r2SCAN+rVV10 gives an AgSbP2Se6 monolayer with the CuInP2S6 prototype structure (relaxed from a polar starting point, downward polarization) (remark: not checked against measurements; it has no polar well) an Ag-Se bond length (6-coordinated Ag) of 2.87 angstrom and a Sb-Se bond length (6-coordinated Sb) of 2.89 angstrom.